Computed values

chlorinated monoclinic HfO2(-111), with 2.3 terminal Cl and 6.9 bridging Cl per nm², recoil ejection of Cl from the surface, kick along the outward normal to the Cl atom, which has 2 Cl-Hf bonds to the surface and lies 0.69 Å below the highest atom, 1.31 nm² cell at 0 K, one trajectory after a recoil of 6.276 eV / r2SCAN molecular dynamics / backward pull on the Cl atom 9.17 fs into the trajectory: 2.36 eV/Å / backward pull on the Cl atom 19.6 fs into the trajectory: 2.37 eV/Å / backward pull on the Cl atom 29.52 fs into the trajectory: 1.94 eV/Å / backward pull on the Cl atom 43.26 fs into the trajectory: 1.46 eV/Å / backward pull on the Cl atom 59.35 fs into the trajectory: 1.07 eV/Å / backward pull on the Cl atom 77.29 fs into the trajectory: 0.75 eV/Å
(100) silicon substrate, originally bare with buckled dimers in a p(2×2) pattern, that has taken up 3.4 × 10¹⁴ HCl/cm², recoil ejection of Cl from the surface, kick along the outward normal to the Cl atom, which has 1 Cl-Si bond to the surface and is outermost, 1.18 nm² cell at 0 K, one trajectory after a recoil of 5.032 eV / r2SCAN molecular dynamics / backward pull on the Cl atom 10.18 fs into the trajectory: 2.63 eV/Å / backward pull on the Cl atom 22.54 fs into the trajectory: 2.33 eV/Å / backward pull on the Cl atom 37.94 fs into the trajectory: 1.82 eV/Å / backward pull on the Cl atom 55.54 fs into the trajectory: 1.06 eV/Å / backward pull on the Cl atom 79.74 fs into the trajectory: 0.42 eV/Å / backward pull on the Cl atom 108.34 fs into the trajectory: 0.21 eV/Å